compound	theory	remark	result
hexagonal Mg(0001)/bcc Ta(110)	r2SCAN+rVV10	-	ideal work of separation 2.73 J m-2; shortest interatomic distance across the interface 2.94 Å; ΔΦ (film relative to the substrate) -1.05 eV
amorphous Ti0.5Y0.5O1.07N0.46 on 4H-SiC	r2SCAN meta-GGA	a learned potential made the glass	gate insulator density ρ$_{ins}$ 4.41 g/cm^3; gate dielectric optical permittivity ε$_{opt}$ 5.06
trigonal SnS$_{2}$(0001)/cubic HfO$_{2}$(111)	r2SCAN+rVV10	-	ideal work of separation 0.450 J m-2; shortest interatomic distance across the interface 3.23 Å; interface dipole -0.570 eV
Pm-3m SrTiO3(110) on P21/c LaTaO4(001), fit 2	r2SCAN+rVV10 with HSE06 band edges	-	valence band discontinuity ΔE$_{v}$ (positive if higher in the film) -0.249 eV; conduction band discontinuity ΔE$_{c}$ (positive if higher in the film) -1.91 eV
cubic NaF(100)/cubic antiperovskite Ca$_{3}$PN(110)	r2SCAN+rVV10	-	ideal work of separation 0.451 J m-2; shortest interatomic distance across the interface 2.30 Å; interface dipole -0.785 eV
orthorhombic PdSi(011)/cubic Dy$_{2}$O$_{3}$(110)	r2SCAN+rVV10	-	shortest interatomic distance across the interface 1.70 Å; interface dipole 2.82 eV
film of hexagonal Hf(0001) on cubic Na$_{2}$S(111)	r2SCAN+rVV10 with HSE06 band edges	this method failed a lab check: a barrier's change between two metals on one substrate	electron injection barrier 0.250 eV; hole injection barrier 3.34 eV
Cmcm Sr3Sn2O7(100) on P4mm BaTiO3(100)	r2SCAN+rVV10	-	ideal work of separation 3.00 J m-2; shortest interatomic distance across the interface 1.93 Å; interface dipole -2.68 eV